formula  symmetry  case  theory  remark  result
VHf2C3  I4/mmm  -  r²SCAN+SOC  doubtful: it includes the strain energy of another functional's geometry  heat of formation -0.82 eV/atom
Cu2MgF8  I422  substitutional zinc on the copper site (ZnCu), sublattice concentration 1/8  mBEEF  -  net spin magnetization integrated over the cell 1 μB; largest atomic spin magnetic moment 0.245 μB
tetragonal lanthanum orthovanadate  -  substitutional erbium on the lanthanum site (Er_La), sublattice concentration 1/6  GGA-PBEsol  -  net spin magnetization integrated over the cell 3 μB; largest atomic spin magnetic moment 2.864 μB
ordered Cs1.5Rb0.5CuP  Pm  substitutional silicon on the phosphorus site (SiP) (10-fold site), sublattice concentration 1/8  r²SCAN+D4  -  net spin magnetization integrated over the cell 1 μB; largest atomic spin magnetic moment 0.184 μB
ScCsS2  R3m  -  MGGAC  -  electron band mass 0.65 mₑ
Bi2PdLa  -  thin film exposing the (101) face, approximately 8 Å thick, indexed in the ordered unit cell, with Sb on the outermost Bi sites  GGA-PBEsol  -  density of states within about 0.2 eV of the Fermi energy 0.692 states/eV per atom
Ge2Si5  I-4m2  neutral germanium vacancy defect (VGe) (site 1 of 2), calculated in a cell of 70 atoms  HSE06 hybrid DFT  -  net spin magnetization integrated over the cell 0.000 μB; largest atomic spin magnetic moment 0.000 μB
Nb6Mg3O11  P-3m1  substitutional erbium on the niobium site (ErNb), sublattice concentration 1/12  GGA-PBEsol  -  theoretical gap between the highest occupied and lowest unoccupied levels 0.000 eV
AgCo4Hf  F-43m  substitutional rhodium on the cobalt site (RhCo), sublattice concentration 1/16  GGA-PBEsol  -  density of states within about 0.4 eV of the Fermi energy 1.220 states/eV per atom; DOS spin polarization near EF -57.09 %; largest atomic spin magnetic moment 1.304 μB
ZrCrCN  R3m  -  r2SCAN meta-GGA  not the ground state  magnetic moment 0.65 μB per atom
ZrHf3MgN5  Cm  -  MACE-MPA-0 (machine-learned potential)  -  polycrystalline transverse sound velocity 3.601 km/s; θD from the mean sound velocity 527.8 K
ZnMg2S2Te  Cmc2_1  -  vdW-DF2  -  atomic volume 27.0 Å^3/atom
SrWO4  Cmc21  (110) surface, 11.2 Å film  HSE06 hybrid DFT  doubtful: the cells may differ in a second way, such as a distortion that only some of them made, so their differences needn't come from the stated change  theoretical direct gap Eg,dir 4.747 eV
ordered Ba0.8Sr0.2Zn  P4/mmm  (110)-oriented surface, 8.4 Å thick film  HSE06 hybrid DFT  -  work function φ 2.52 eV
InPt2Pd6  Immm  -  GGA-PBEsol  -  polycrystalline P-wave velocity 4.556 km/s; polycrystalline transverse sound velocity 2.102 km/s; θD from the mean sound velocity 285.5 K
AuPd3La2P4  C222  substitutional tellurium on the phosphorus site (TeP) (site 2 of 3), sublattice concentration 1/12  r2SCAN meta-GGA  -  density of states within about 0.4 eV of the Fermi energy 0.359 states/eV per atom
VInMgCl6  P312  (11-20)-oriented surface, 12.6 Å thick film  N12-SX  doubtful: this k-mesh is coarse for a metal  E_vac − E_CBM 4.71 eV
ZrSn2SSe5  Cm  sheet, 2 layers  mBEEF  doubtful  E_vac − E_CBM 5.69 eV
Rb2CrCl4  I4/mmm  (100) surface, 12.4 Å film  GGA-PBEsol  -  magnetic moment 0.57 μB per atom
LaNi4B  P6/mmm  Ga substituting for B, 1 in 6  HSE06 hybrid DFT  -  substitution energy 1.13 eV
Ag2Cu  P3m1  Pd substituting for Ag (site 6 of 6), 1 in 24  r²SCAN+D3(BJ)-ATM+SOC  -  density of states within about 0.4 eV of the Fermi energy 0.265 states/eV per atom
orthorhombic perovskite CoNaF3  -  (100)-oriented surface, 11.2 Å thick film  HSE06 hybrid DFT  not the ground state  surface energy γ 0.53 J/m²
NaCsTe  P4/nmm  -  r²SCAN+D4  -  theoretical band gap Eg 2.59 eV
Rh8Co  I4/mmm  (100) surface, 8.0 Å film  r2SCAN meta-GGA  not the ground state  density of states within about 0.2 eV of the Fermi energy 1.469 states/eV per atom; DOS spin polarization near EF 9.81 %; largest atomic spin magnetic moment 2.210 μB